First-principles data

wurtzite Al0.67Sc0.33N alloyed with Mg at 2.08% of the metal sites and O at 2.08% of the non-metal sites (unstressed, disorder represented by a single Al31Sc16MgN47O quasirandom cell) was studied in DFT-r2SCAN (remark: the same calculation in r2SCAN+rVV10 missed its lab check), where its ε∞ (E ⊥ c) equals 4.92 and its extraordinary component of the high-frequency dielectric tensor, E ∥ c equals 5.15. An O atom (bonded to 3 In and 1 Zn at 2.03 to 2.26 Å) in amorphous 1:3:2 indium-gallium-zinc oxide (no defects, quench #2) was studied in DFT-r2SCAN (remark: such values missed their lab check; a learned potential made the glass), where its ¹⁷O quadrupolar coupling constant C_Q equals -1.94 MHz and its asymmetry ηQ of the quadrupole coupling tensor equals 0.46.